Calculations on hcp Ag [P6_3/mmc] with WC yield a N(E) within ~0.2 eV of EF of 0.294 states/eV per atom and a mean magnitude of the group velocity on the Fermi surface of 12.91 10⁵ m/s.

Calculations on TaNb2C3 [P-3m1] (same cell size and shape as TaNb2N3) with LDA (VWN) yield a N(E) within ~0.2 eV of EF of 0.329 states/eV per atom.

Calculations on Ag2HN [R3m] with r²SCAN yield a N(E) within ~0.2 eV of EF of 0.155 states/eV per atom and a mean magnitude of the group velocity on the Fermi surface of 2.240 10⁵ m/s.

With LDA, we obtain for Fe4Co3Pd [Im-3m] (ε_[111] = +3%, uniaxial) a N(E) within ~0.2 eV of EF of 1.201 states/eV per atom, a spin polarisation in the vicinity of the Fermi level of -75.16 %, a maximum atom-resolved spin moment of 2.643 μB, an E_strain of 9.517 meV/atom and an axial stress under uniaxial loading (tensile positive) of 9.022 GPa.

With GGA-PBEsol, we obtain for TaSi4C5 [P3m1] (+0.75% (0001) biaxial strain) a N(E) within ~0.2 eV of EF of 0.264 states/eV per atom, an E_strain of 1.889 meV/atom and a mean in-plane stress σ∥ (positive = tensile) of 3.785 GPa.

With MS2, we obtain for CoPdGeSi [Pmm2] (remark: doubtful) a N(E) within ~0.2 eV of EF of 0.490 states/eV per atom.

Calculations on ordered Si0.5Ge0.5 [P6_3/mmc] with GFN1-xTB (tight binding) yield a N(E) within ~0.2 eV of EF of 0.495 states/eV per atom, a mean magnitude of the group velocity on the Fermi surface of 6.307 10⁵ m/s and a structural energy difference relative to the R-3m form of 371.1 meV/atom.

Calculations on MgHfY2 [Pmm2] (at 8 GPa) with GGA-PBE yield a N(E) within ~0.2 eV of EF of 1.192 states/eV per atom.

Calculations on HfAu [Pm-3m] with GGA-PBEsol (remark: doubtful) yield a N(E) within ~0.2 eV of EF of 1.261 states/eV per atom.

Calculations on Ge2SbGaTe5 [P3m1] with LDA yield a N(E) within ~0.2 eV of EF of 0.287 states/eV per atom.

With GGA-PBE, we obtain for GeMo3C3Sn [P3m1] a N(E) within ~0.2 eV of EF of 0.529 states/eV per atom.

Calculations on Sr2Pd4As2SbP [P4mm] with rSCAN yield a N(E) within ~0.2 eV of EF of 0.406 states/eV per atom.

Calculations on TaVCN [Pmm2] with GGA-PBEsol yield a N(E) within ~0.2 eV of EF of 0.662 states/eV per atom and a maximum atom-resolved spin moment of 0.002 μB.

With revPBE+D3(BJ), we obtain for LiMgSn [P63/mmc] a N(E) within ~0.2 eV of EF of 0.399 states/eV per atom.

With optB88-vdW, we obtain for Ti2SbAsTe5 [P3m1] a N(E) within ~0.2 eV of EF of 0.908 states/eV per atom.

Calculations on TaCr3VN5 [Cm] with SCAN yield a N(E) within ~0.2 eV of EF of 0.706 states/eV per atom.

Calculations on SnVGe2 [P-4m2] (same cell size and shape as SnSiGe2) with GGA-PBEsol yield a N(E) within ~0.2 eV of EF of 0.727 states/eV per atom, a mean magnitude of the group velocity on the Fermi surface of 2.438 10⁵ m/s, a spin polarisation in the vicinity of the Fermi level of 71.12 % and a maximum atom-resolved spin moment of 0.888 μB.

Calculations on Mn3IrN [Pm-3m] with GGA-PBE (remark: doubtful) yield a N(E) within ~0.2 eV of EF of 1.266 states/eV per atom.

Calculations on TmAu [Pm-3m] with r²SCAN (remark: doubtful: the average over energy may be far from the value at the Fermi level itself, and can even change the other way) yield a N(E) within ~0.2 eV of EF of 3.975 states/eV per atom, a mean magnitude of the group velocity on the Fermi surface of 1.234 10⁵ m/s and a spin polarisation in the vicinity of the Fermi level of -86.34 %.

With GGA-PBEsol, we obtain for Be2TiScSi2 [P-3m1] (at 4 GPa) a N(E) within ~0.2 eV of EF of 0.357 states/eV per atom.

With PBEsol+D3(BJ), we obtain for NaBi2 [Fd-3m] (remark: doubtful) a N(E) within ~0.2 eV of EF of 0.367 states/eV per atom.

Calculations on β′-AgZn [Pm-3m] (+1% biaxial strain in the (001) plane) with r²SCAN yield a N(E) within ~0.2 eV of EF of 0.233 states/eV per atom, a mean magnitude of the group velocity on the Fermi surface of 14.71 10⁵ m/s, an E_strain of 0.734 meV/atom and a mean in-plane stress σ∥ (positive = tensile) of 0.771 GPa.

Calculations on Au4Si3 [R-3m] with PBE+D3(BJ) yield a N(E) within ~0.2 eV of EF of 0.350 states/eV per atom.

With GGA-PBE, we obtain for CoNiB2 [P4/mmm] a N(E) within ~0.2 eV of EF of 0.491 states/eV per atom and a mean magnitude of the group velocity on the Fermi surface of 3.361 10⁵ m/s.